Computed values

[DFT-PBEsol] Sn4As3P (Pm-3m), Te substituting for P, 1 in 4 (remark: doubtful: it includes the strain energy of another functional's geometry): substitution energy E_sub = -0.45 eV
[MACE-MPA-0 (machine-learned potential)] Nb2CN (R-3m), Sb substituting for Nb, 1 in 14: substitution energy E_sub = 4.99 eV
[PET-OMat-S (machine-learned potential)] ordered Si0.75Ge0.25O2 (Cmmm), Ga_Si defect (site 2 of 2), 1 out of 6: substitution energy E_sub = 4.47 eV
[PBE+D3(BJ)] ordered MoS1.5Se0.5 (R3m), Fe_Mo defect (next to 6 S), 1 out of 8: substitution energy E_sub = 2.83 eV